First-principles data

- Al₇Ir₄Ca₃ (C2/m): r2SCAN plasma frequency 3.74 eV, rms Fermi velocity 4.92 ×10⁵ m/s, resistivity times mean free path 18.3 ×10⁻¹⁶ Ω m², lowest plasma frequency 2.81 eV, highest plasma frequency 4.93 eV, resistivity times mean free path along best axis 10.8 ×10⁻¹⁶ Ω m²
- CrMnKCl₆ (P3̄1c): r2SCAN+U+rVV10 shifted to the HSE06 gap refractive index at 589 nm (across c) 1.81, refractive index at 589 nm (along c) 1.78
- selenium (Se) (C2/m): r2SCAN+rVV10 hole mass (at 15° from c) 0.091 m_e, hole mass (along b) 0.099 m_e, hole mass (at 15° from the normal to the bc plane) 1.4 m_e; vs experiment: Se (trigonal, P3121): hole mass = 1.4 m_e (density-of-states)
- RhTi₆C₄ (Cmcm): r2SCAN electrons per atom (filled shells, Ti 3d) 2.8, band centre from the Fermi level (filled shells, Ti 3d) -2.52 eV, electrons per atom (filled shells, Rh 4d) 8.3, band centre from the Fermi level (filled shells, Rh 4d) -3.12 eV, electrons per atom (filled shells, C 2p) 3.4, band centre from the Fermi level (filled shells, C 2p) -3.10 eV